{"formula": "NaBaGe", "sg": "Cmcm", "xc": "DFT-LDA", "theoretical density [g/cc]": 4.01, "decomposition energy (negative if stable) [meV/atom]": 21, "electronic DOS g(EF) [per eV per atom]": 0.41}
{"formula": "PbTi2O5", "sg": "Pmmn", "xc": "r2SCAN meta-GGA", "theoretical density [g/cc]": 5.78, "decomposition energy (negative if stable) [meV/atom]": 39, "E_coh per atom [eV atom⁻¹]": 6.10}
{"formula": "BaTi2O5", "sg": "Pnma", "xc": "r2SCAN+U", "theoretical density [g/cc]": 4.71, "decomposition energy (negative if stable) [meV/atom]": 5, "measured": "BaTi2O5 (monoclinic, C2): density = 5.2 g/cm³ (single crystal)"}
{"formula": "AlMoO3", "sg": "P2_1/m", "xc": "r2SCAN+U", "theoretical density [g/cc]": 4.76, "decomposition energy (negative if stable) [meV/atom]": 89}
{"formula": "AsTeSe", "sg": "C2/m", "xc": "r2SCAN+rVV10", "theoretical density [g/cc]": 5.52, "decomposition energy (negative if stable) [meV/atom]": 38, "E_coh per atom [eV atom⁻¹]": 2.80}
{"formula": "DyOsB2", "sg": "Pnma", "xc": "r2SCAN meta-GGA", "theoretical density [g/cc]": 12.56, "decomposition energy (negative if stable) [meV/atom]": -6, "electronic DOS g(EF) [per eV per atom]": 0.37}
{"formula": "Ca2MgBi2", "sg": "Cmc2_1", "xc": "r2SCAN+rVV10", "theoretical density [g/cc]": 5.61, "decomposition energy (negative if stable) [meV/atom]": -22, "E_coh per atom [eV atom⁻¹]": 3.16}
{"formula": "La2InSi2", "sg": "Pbam", "xc": "r2SCAN meta-GGA", "theoretical density [g/cc]": 5.81, "decomposition energy (negative if stable) [meV/atom]": -20, "E_coh per atom [eV atom⁻¹]": 4.69, "electronic DOS g(EF) [per eV per atom]": 0.36}
{"formula": "AgZn2GaO4", "sg": "I-42m", "xc": "r2SCAN meta-GGA", "theoretical density [g/cc]": 6.15, "decomposition energy (negative if stable) [meV/atom]": 79, "E_coh per atom [eV atom⁻¹]": 3.95}
{"formula": "CeMo2Si2C", "sg": "P4/mmm", "xc": "r2SCAN meta-GGA", "theoretical density [g/cc]": 6.97, "decomposition energy (negative if stable) [meV/atom]": -63, "E_coh per atom [eV atom⁻¹]": 5.90, "electronic DOS g(EF) [per eV per atom]": 0.48}
{"formula": "OsSbTe", "sg": "P2_1/c", "xc": "r2SCAN+rVV10", "theoretical density [g/cc]": 10.94, "decomposition energy (negative if stable) [meV/atom]": -12, "E_coh per atom [eV atom⁻¹]": 4.77, "measured": "density = 10.96 g/cm³ (arsenopyrite type, 298 K, X-ray density)"}
{"formula": "monoclinic perovskite BiScO3", "xc": "r2SCAN+rVV10", "theoretical density [g/cc]": 7.40, "decomposition energy (negative if stable) [meV/atom]": 19, "E_coh per atom [eV atom⁻¹]": 5.67}